PET-MAD-S 1.6 (machine-learned potential) gives Mo3Ru3Ga2 (space group R3m, #160) (+2% (0001) biaxial strain) an average volume per atom of 14.8 Å³ per atom. DFT-PBEsol gives Na2PbI4 (space group Imma, #74) a cell length a of 9.091 Å, a cell length b of 12.55 Å, a cell length c of 9.121 Å, a D_calc of 4.854 g/cm³ and a mean nearest-neighbor separation of 3.150 Å. DFT (r2SCAN) gives GaBP2 (space group P3m1, #156) (+1.6% (11-20) biaxial strain) an E_strain of 7.231 meV atom⁻¹ and a direction-averaged in-plane stress σip (positive for tension) of 4.481 GPa. WC gives Sr2Ga2Bi (space group Cmmm, #65) a near-Fermi-level density of states (DOS, window half-width ≈ 0.2 eV) of 0.557 states/eV per atom. OFR2 predicts that CS2 (space group Pbcn) (at 2 GPa) has a computed energy gap of 2.56 eV. hybrid DFT (HSE06) gives Sr3WO6 (tristrontium tungstate) (space group C2/m, #12) (-1% (010) biaxial strain) a computed Eg (direct) of 4.638 eV, a directionally averaged hole effective mass (harmonic mean) of 2.605 m_0, an E_strain of 2.286 meV atom⁻¹ and a direction-averaged in-plane stress σip (positive for tension) of -2.300 GPa. vdW-DF2 predicts that AgLi2IrH6 (space group P-3m1, #164) (+0.5% (0001) biaxial strain) has a computed Eg (direct) of 2.978 eV. hybrid DFT (HSE06) predicts that Os2PO5 (space group I41/amd, #141) has a computed energy gap of 0.00 eV. DFT-PBEsol predicts that RbKBrI (space group P4/mmm, #123) (-1.6% (110) biaxial strain) has a relative change in the (110) interplanar spacing of 0.381 %. rev-vdW-DF2 gives GaAlNBi (space group Pmn21, #31) an average volume per atom of 19.9 Å³ per atom. SOGGA predicts that Pb2Mn2STe3 (space group C2/m, #12) (lattice parameters set to Pb2Cd2STe3 values) has a magnetization M of 1.25 μB per atom. SCAN+rVV10 gives GdPdBi (space group P42/mmc, #131) a magnetization M of 2.51 μB per atom.